{"formula": "InLiCs2F6", "sg": "Fm-3m", "xc": "r²SCAN + SOC", "r2SCAN gap with the coupling [eV]": 6.33}